First-principles data

Calculations on Ca2Pd2O5 in P21/m with r²SCAN yield an energy of formation of -1.74 eV per atom.